Simulation summary

crystal, symmetry, case, method, energy per atom referenced to the P3 atomic arrangement [meV/atom]
GeSi3O8, P312, "ordering with P312 symmetry, 38% of pairs unlike", rigid-ion Morse (force field), -0.892